According to DFT (PBEsol), W2B in I4/mcm has a lattice parameter a of 5.538 angstrom and a cell parameter along the c axis of 4.748 angstrom. As measured, W2B (I4/mcm) has a = 5.564, c = 4.74 Å (γ, tetragonal).
According to DFT (r2SCAN), Co at the Ir position (Co<sub>Ir</sub>) (site 3 of 3) in VCr<sub>4</sub>Ir<sub>5</sub> in P4/mmm, no. 123 (10% Co-doped) has a lattice parameter a of 2.654 angstrom, a cell parameter along the c axis of 18.25 angstrom, an avg. dopant–NN distance (12 neighbors) of 2.596 angstrom and a lattice volume change on a per-atom basis of -1.558 %.